First-principles data

monoclinic BaSr2NiO4 (C2/c, #15) / r2SCAN (remark: without LO-TO splitting) / maximum zone-center phonon frequency (no LO-TO splitting) 632 cm^-1
rhombohedral CdHfN2 (R-3m, #166), biaxial ε_∥ = -0.8%, (0001) plane / PBEsol (remark: without LO-TO splitting) / maximum zone-center phonon frequency (no LO-TO splitting) 606 cm^-1
LaAuO2 (R-3m) / PBEsol (remark: without LO-TO splitting) / maximum zone-center phonon frequency (no LO-TO splitting) 642 cm^-1
rhombohedral MgBi2HfO6 (R3, #146) / r2SCAN (remark: without LO-TO splitting) / maximum zone-center phonon frequency (no LO-TO splitting) 696 cm^-1